Simulation summary

PBEsol gives Co(Si)× in fluorite-type cobalt disilicide (space group Fm3̄m, No. 225) (24-atom supercell) a density of states within about 0.4 eV of the Fermi level of 0.413 states/eV per atom, a spin polarisation near the Fermi level of -0.58 %, a net spin moment of the cell of 0.556 μB and a largest spin moment on one atom of 0.457 μB.
PBE predicts that a rock-salt lutetium monoselenide(110) slab (space group Fm3̄m, No. 225) (7.8 Å slab) has a work function of 3.08 eV.
PBE+D3(BJ) predicts that a 2D sheet of HfTe₂ (hafnium(IV) telluride) (space group P3̄m1, No. 164) (3L) has a cleavage energy of 0.54 J/m².
AM05 gives B(Al)× (site 3 of 3) in Al3 As1 B2 P4 (space group R3m, No. 160) (40-site supercell, all Δμ = 0 relative to the elemental phases) (remark: doubtful: it includes the strain energy of another functional's geometry) a defect formation energy of 0.62 eV.